DFT results

transition state of the gas-phase oxidative addition Rh(MeCp) + HI → RhH(MeCp)I, triplet channel; ωB97X-D3(BJ); magnitude of the imaginary frequency 518 cm-1; total Hirshfeld charge on the first reactant's atoms -0.14 e; net spin population on the first reactant's atoms 1.90
Mo3Al (Pm-3n), free-standing 0.79 nm diameter [100] nanowire, 16 atoms per repeat, as Al4Mo12; r2SCAN meta-GGA (remark: not checked against measurements; magnetic here, unlike the bulk, perhaps spuriously); excess energy over the bulk crystal (0 K) 1.516 eV/atom; excess energy per nominal surface area (0 K) 3.16 J/m²
gaseous MoMeF⁺, cation of: fluoro(methyl)molybdenum; ωB97M-V//ωB97X-D3(BJ); ground-state spin multiplicity 4
bcc Ta(110) / MnP-type NiSi(010) junction, bottom layer named first, 11:3 surface-cell coincidence, residual strain ≤ 0.8%, close-packed rows at 7° to those of the preceding crystal; LAK + Landauer transport (remark: the same calculation in r2SCAN missed its lab check on sharp joins of pure metals; an idealized interface; a lower structure may exist); specific resistance 2.26 fΩ m²; mean electron reflection probability (incident from the lower Ta) 82.3 %; mean electron reflection probability (incident from the upper NiSi) 47.7 %; Landauer conductance per area 0.2880 ×10¹⁵ S/m²
gas-phase I⁺ formation via e⁻ + CuI → Cu + I⁺ + 2e⁻; ωB97M-V//ωB97X-D3(BJ) (remark: not checked against measurements; includes a large, rough spin-orbit shift); thermochemical threshold energy at 0 K 13.11 eV
erbium-doped wurtzite AlN (8.33% of cation sites), cell relaxed to zero stress, single Al$_{44}$Er$_4$N$_{48}$ SQS, all units switched together via the layered hexagonal phase; HSE06 on r²SCAN+rVV10 geometries (remark: not checked against measurements); switching barrier 213.1 meV per formula unit
gaseous Zr(OH)2, name: dihydroxozirconium; PBE0-D3(BJ)//ωB97X-D3(BJ) (remark: not checked against measurements); anion vertical detachment energy 0.49 eV
cubic tantalum metal (Ta) (Im-3m, No. 229), one-dimensional strain normal to (111), laterally clamped; r2SCAN meta-GGA; distance between the Ta-Ta neighbours that the load stretches most (at 0% tensile strain) 2.860 Å; distance between the Ta-Ta neighbours that the load stretches most (at 1.2% tensile strain) 2.895 Å; distance between the Ta-Ta neighbours that the load stretches most (at 3% tensile strain) 2.946 Å; distance between the Ta-Ta neighbours that the load stretches most (at 6% tensile strain) 3.032 Å; distance between the Ta-Ta neighbours that the load stretches most (at 9% tensile strain) 3.118 Å; distance between the Ta-Ta neighbours that the load stretches most (at 12% tensile strain) 3.204 Å
bare amorphous HfO2, reaction [C4H9S]* + MoCl5 → Cl* + [C4H9S]MoCl4 at a full inhibitor layer of butanethiol (bound by BuSH → C4H9S* + H*; 0.8 per nm²), 1.19 nm² cell, gas at 10 Pa; transition-state theory on optB88-vdW//r²SCAN+rVV10 (remark: not checked against measurements; one patch of a glass that a learned potential made; with estimated vibrations); Arrhenius activation energy of the reaction from the adsorbed state (400 °C) 1.21 eV; log10 of the rate constant of the reaction from the adsorbed state in s⁻¹ (400 °C) 4.2; log10 of the reverse rate constant in s⁻¹ (400 °C) 7.8; Arrhenius activation energy of desorption of the gaseous product (400 °C) 1.15 eV; log10 of the rate constant of desorption of the gaseous product in s⁻¹ (400 °C) 10.0; log10 of the reaction probability per collision (400 °C) 0.0
otherwise H-covered Si(111), band of the Si-H stretch of SiH bonded to three Si (one mode per cell) at the reacting site after the step PH3(g) → PH2* + H* (at two neighbouring top atoms (bare Si and bare Si)), 1.2 nm² cell; r²SCAN+rVV10 (remark: not checked against measurements; this method's intensities are noisy on Si and Ge, and weak ones by twofold or more; the product may have lower forms); infrared intensity (per cell, field normal to the surface) 10 km/mol
Hf$_{0.5}$Zr$_{0.5}$O$_2$ with the monoclinic P21/c structure and 6.25% cationic substitution by Sn, stress-free, Hf$_{15}$Zr$_{15}$Sn$_2$O$_{64}$ SQS supercell, one configuration; DFT-LDA; mean static permittivity (at fixed strain) 18.3; lowest principal static permittivity (at fixed strain) 15.0; middle principal static permittivity (at fixed strain) 18.9; highest principal static permittivity (at fixed strain) 20.8
organosilicate glass (SiCOH) with one methyl group to each Si (modelled as Si22C22O33H66), reaction Si-CH3 + NH3 → Si-NH2 + CH4 of one molecule with one Si-CH3 bond, at one 1.84 Å bond picked as typical, with the attacked Si bonded to 3 O and 1 C, and the leaving C to 3 H and 1 Si at angles of 109°, 111° and 113° to the bond; PBE0-D3(BJ) on r²SCAN+rVV10 geometries (remark: barely checked against measurements; the glass is a bond-switching model; probably about 0.2 eV too low, to judge by coupled cluster on molecules); transition-state energy (relative to the free gas and the empty glass) 2.35 eV